Simulation summary

Compound & Symmetry & Case & Theory & Remark & Workfunction [eV] \\
\hline
Ta2W3S8Se2 & Cm & nanosheet, number of layers: 2 & BEEF-vdW & - & 5.75 \\
ScHfNi & Pnma & (001) surface, 7.6 Å film & DFT (PBEsol) & - & 3.13 \\
Sc3Hf2NbN6(010) surface & C2/m & d_slab = 9.4 Å & DFT (PBEsol) & - & 2.94 \\
Ga6Sn(101) surface & P4/nbm & d_slab = 9.4 Å & DFT (PBEsol) & - & 4.25 \\
TiTa2Ru4Al(11-20) surface & R-3m & d_slab = 4.3 Å & DFT (r2SCAN) & - & 4.52 \\
Ca3Co4Ga2(001) surface & C2/m & d_slab = 7.7 Å & DFT (r2SCAN) & - & 2.98 \\
CaFeC(100) surface & P4/nmm & d_slab = 12.0 Å & DFT (r2SCAN) & - & 3.36 \\
TiPtGe2(110) surface & Pmc21 & d_slab = 8.9 Å & DFT (LDA) & doubtful: the cells may differ in a second way, such as a distortion that only some of them made, so their differences needn't come from the stated change & 4.64 \\